{"formula": "Sn6CuCa2", "sg": "Amm2", "xc": "r2SCAN", "K0 [GPa]": 48}